First-principles data

trigonal IrZrAs [P31m], neutral As on the Ir site (AsIr), 27-atom cell; DFT-r2SCAN; mean radial shift ⟨Δr⟩ of the defect's first neighbours (negative if inward): 0.024 Å; largest atomic shift in the host crystal: 0.384 Å
tetragonal SnAl2La5 [I4/mcm], neutral La vacancy (VLa) (14-fold site), 32-atom cell; DFT-r2SCAN; mean radial shift ⟨Δr⟩ of the defect's first neighbours (negative if inward): -0.049 Å; largest atomic shift in the host crystal: 0.192 Å
NaYTl2Cl6 [R-3], neutral Tl-on-Y antisite, 40-atom cell; DFT-HSE06; mean radial shift ⟨Δr⟩ of the defect's first neighbours (negative if inward): -0.040 Å; largest atomic shift in the host crystal: 0.139 Å
rhombohedral AlGa2In4As7 [R3m], neutral In vacancy (VIn) (site 3 of 4), 56-atom cell; DFT-r2SCAN; mean radial shift ⟨Δr⟩ of the defect's first neighbours (negative if inward): -0.332 Å; largest atomic shift in the host crystal: 0.398 Å
triclinic V2NbTaO10 [P1], neutral vanadium vacancy (Vac_V) (5-fold site), 28-atom cell; DFT-HSE06 (remark: doubtful); mean radial shift ⟨Δr⟩ of the defect's first neighbours (negative if inward): -0.066 Å; largest atomic shift in the host crystal: 1.043 Å
tetragonal Pd3Pt2 [I4/mmm], neutral Pd vacancy (VPd) (next to 4 Pd and 8 Pt), 25-atom cell; DFT-r2SCAN; mean radial shift ⟨Δr⟩ of the defect's first neighbours (negative if inward): -0.062 Å; largest atomic shift in the host crystal: 0.090 Å
rhombohedral AlGa6P6As [R3m], neutral Ga vacancy (VGa) (site 3 of 6), 42-atom cell; DFT-r2SCAN; mean radial shift ⟨Δr⟩ of the defect's first neighbours (negative if inward): -0.176 Å; largest atomic shift in the host crystal: 0.307 Å
tetragonal Fe4CaSr3O12 [P4/mmm], neutral Sr vacancy (VSr) (site 2 of 3), 40-atom cell; DFT-r2SCAN; mean radial shift ⟨Δr⟩ of the defect's first neighbours (negative if inward): 0.053 Å; largest atomic shift in the host crystal: 0.056 Å
TaIr2Cu [I4/mmm], neutral Cu vacancy, 32-atom cell; DFT-r2SCAN; mean radial shift ⟨Δr⟩ of the defect's first neighbours (negative if inward): -0.019 Å; largest atomic shift in the host crystal: 0.038 Å
tetragonal ZnWNb14 [P4/mmm], neutral Nb vacancy (VNb) (site 1 of 5), 32-atom cell; DFT-r2SCAN; mean radial shift ⟨Δr⟩ of the defect's first neighbours (negative if inward): -0.077 Å; largest atomic shift in the host crystal: 0.077 Å
cubic SnAuAg [F-43m], neutral Au vacancy (VAu), 24-atom cell; DFT-r2SCAN; mean radial shift ⟨Δr⟩ of the defect's first neighbours (negative if inward): -0.206 Å; largest atomic shift in the host crystal: 0.374 Å
orthorhombic Mn2CaNAs [Cmcm], neutral As vacancy (VAs), 30-atom cell; DFT-r2SCAN; mean radial shift ⟨Δr⟩ of the defect's first neighbours (negative if inward): -0.172 Å; largest atomic shift in the host crystal: 0.250 Å
ZrCuGa [Imm2], neutral Cu-on-Zr antisite (site 2 of 2), 24-atom cell; DFT-r2SCAN; mean radial shift ⟨Δr⟩ of the defect's first neighbours (negative if inward): -0.015 Å; largest atomic shift in the host crystal: 0.086 Å
tetragonal In5AuLa [P4/mmm], neutral La on the Au site (LaAu), 28-atom cell; DFT-r2SCAN; mean radial shift ⟨Δr⟩ of the defect's first neighbours (negative if inward): 0.157 Å; largest atomic shift in the host crystal: 0.157 Å
rhombohedral ordered AlP0.25Sb0.75 [R3m], neutral Sb on the P site (SbP), 32-atom cell; DFT-r2SCAN; mean radial shift ⟨Δr⟩ of the defect's first neighbours (negative if inward): 0.173 Å; largest atomic shift in the host crystal: 0.221 Å
monoclinic Al4Ga3InAs8 [C2], neutral Ga vacancy (VGa) (site 2 of 2), 32-atom cell; DFT-r2SCAN; mean radial shift ⟨Δr⟩ of the defect's first neighbours (negative if inward): -0.083 Å; largest atomic shift in the host crystal: 0.286 Å
trigonal Zn3Hg2Cd3S8 [P3m1], neutral Cd on the Zn site (CdZn) (site 3 of 3), 48-atom cell; DFT-HSE06; mean radial shift ⟨Δr⟩ of the defect's first neighbours (negative if inward): 0.149 Å; largest atomic shift in the host crystal: 0.155 Å
monoclinic TiHf2Mg3N6 [C2/m], neutral Mg on the Hf site (MgHf), 36-atom cell; DFT-r2SCAN; mean radial shift ⟨Δr⟩ of the defect's first neighbours (negative if inward): 0.042 Å; largest atomic shift in the host crystal: 0.142 Å
InAs [P42/mnm], neutral In vacancy, 32-atom cell; DFT-r2SCAN; mean radial shift ⟨Δr⟩ of the defect's first neighbours (negative if inward): -0.217 Å; largest atomic shift in the host crystal: 0.253 Å
tetragonal RhTi2Si2 [P4/mbm], neutral Rh vacancy (VRh), 30-atom cell; DFT-r2SCAN; mean radial shift ⟨Δr⟩ of the defect's first neighbours (negative if inward): -0.099 Å; largest atomic shift in the host crystal: 0.101 Å
KBaSb [P31m], neutral Ba vacancy, 27-atom cell; DFT-r2SCAN; mean radial shift ⟨Δr⟩ of the defect's first neighbours (negative if inward): -0.060 Å; largest atomic shift in the host crystal: 1.003 Å
Y6ZnGeN8 [P-42m], neutral N vacancy (next to 3 Y and 1 Zn), 32-atom cell; DFT-r2SCAN; mean radial shift ⟨Δr⟩ of the defect's first neighbours (negative if inward): 0.093 Å; largest atomic shift in the host crystal: 0.255 Å
trigonal Mn2Cu2Ca3Sb4 [P-3m1], neutral Sb on the Ca site (SbCa) (9-fold site), 33-atom cell; DFT-PBEsol; mean radial shift ⟨Δr⟩ of the defect's first neighbours (negative if inward): -0.064 Å; largest atomic shift in the host crystal: 0.268 Å
cubic HfGe [Fm-3m], neutral Hf vacancy (VHf), 32-atom cell; DFT-r2SCAN; mean radial shift ⟨Δr⟩ of the defect's first neighbours (negative if inward): -0.059 Å; largest atomic shift in the host crystal: 0.059 Å
tetragonal Al6Ga2Sr [P4/mmm], neutral Ga vacancy (VGa), 36-atom cell; DFT-r2SCAN; mean radial shift ⟨Δr⟩ of the defect's first neighbours (negative if inward): -0.002 Å; largest atomic shift in the host crystal: 0.095 Å
orthorhombic In4NP2As [Pmm2], neutral In vacancy (VIn) (next to 2 As and 2 P), 32-atom cell; DFT-r2SCAN; mean radial shift ⟨Δr⟩ of the defect's first neighbours (negative if inward): -0.394 Å; largest atomic shift in the host crystal: 0.638 Å
monoclinic YLa2Mg [C2/m], neutral Mg on the Y site (MgY), 32-atom cell; DFT-r2SCAN; mean radial shift ⟨Δr⟩ of the defect's first neighbours (negative if inward): -0.025 Å; largest atomic shift in the host crystal: 0.162 Å
tetragonal MnCaSrO4 [I4mm], neutral Mn on the Sr site (MnSr), 28-atom cell; DFT-r2SCAN; mean radial shift ⟨Δr⟩ of the defect's first neighbours (negative if inward): -0.066 Å; largest atomic shift in the host crystal: 0.247 Å
YSc3Al4N8 [Cm], neutral Sc vacancy (site 2 of 3), 64-atom cell; DFT-r2SCAN; mean radial shift ⟨Δr⟩ of the defect's first neighbours (negative if inward): 0.137 Å; largest atomic shift in the host crystal: 0.249 Å
tetragonal PtU2C2 [I4/mmm], neutral Pt vacancy (VPt), 25-atom cell; DFT-PBEsol; mean radial shift ⟨Δr⟩ of the defect's first neighbours (negative if inward): 0.169 Å; largest atomic shift in the host crystal: 0.169 Å
Cu2MnGaSe4 [I-42m], neutral Cu vacancy, 32-atom cell; DFT-PBEsol; mean radial shift ⟨Δr⟩ of the defect's first neighbours (negative if inward): -0.099 Å; largest atomic shift in the host crystal: 0.101 Å
PtPd3Al3Ge [R3], neutral Pt vacancy, 32-atom cell; DFT-r2SCAN; mean radial shift ⟨Δr⟩ of the defect's first neighbours (negative if inward): -0.052 Å; largest atomic shift in the host crystal: 0.172 Å